| Crystal | System | Theory | Remark | Result |
|---|---|---|---|---|
| amorphous SiO2 with 1.4 free OH per nm² | one impact of a neutral 5 eV H atom, incident along the normal, on a line that passes 0.34 Å from O 0.6 Å below the top and 1.46 Å from Si 1.2 Å below the top, slab at 0 K | r2SCAN molecular dynamics | not checked against measurements; one trajectory, not a mean; a learned potential made the glass | outgoing kinetic energy of the scattered hydrogen projectile 4.00 eV; reflected H energy as a percentage of its incident energy 80.0 %; outgoing angle of the reflected hydrogen atom with respect to the surface normal 72 degrees; lab-frame scattering angle of reflected H w.r.t. its incident direction 108 degrees |
| bare monoclinic HfO2(-111) slab | one impact of a neutral 25 eV H atom, incident along the normal, aimed at a point 0.1 Å from the highest Hf atom, on a line that passes 1.69 Å from O at the top and 0.10 Å from Hf 0.9 Å below the top, slab at 0 K | RPBE molecular dynamics | not checked against measurements; one trajectory, not a mean | outgoing kinetic energy of the scattered hydrogen projectile 24.46 eV; reflected H energy as a percentage of its incident energy 97.8 % |
| Mo(110) without adsorbates | one impact of a neutral 5 eV H atom, incident along the normal, on a line that passes 0.87 Å from Mo at the top and 0.84 Å from Mo 2.1 Å below the top, slab at 0 K | r2SCAN molecular dynamics | not checked against measurements; the total energy wasn't well conserved; the error in the total energy is over a tenth of the energy lost; one trajectory, not a mean; leaves out the loss to the electrons, which may be larger | outgoing kinetic energy of the scattered hydrogen projectile 4.60 eV; reflected H energy as a percentage of its incident energy 91.9 % |
| clean Si(100) surface with the p(2×2) buckled-dimer reconstruction | one impact of a neutral 25 eV H atom, normal incidence, aimed 0.1 Å from the topmost Si atom, impact parameters 0.10 Å to top-layer Si and 1.82 Å to Si lying 1.4 Å below the top, slab temperature 0 K | RPBE molecular dynamics | not checked against measurements; the pseudopotentials make the closest collision's repulsion too low; one trajectory, not a mean | outgoing kinetic energy of the scattered hydrogen projectile 21.44 eV; reflected H energy as a percentage of its incident energy 85.8 % |